Computed values

orthorhombic Ag$_{3}$FeF$_{7}$ (No. 65), neutral V$_\text{Ag}$ center (8-fold site), cell size N$_{atoms}$ = 33 by r2SCAN (remark: not the ground state) => average nearest-neighbor outward relaxation at the defect site 0.213 Å, max. displacement of host atoms 0.377 Å
trigonal GaLaGe (No. 156), neutral V$_\text{Ge}$ center, cell size N$_{atoms}$ = 24 by r2SCAN => average nearest-neighbor outward relaxation at the defect site -0.372 Å, max. displacement of host atoms 0.415 Å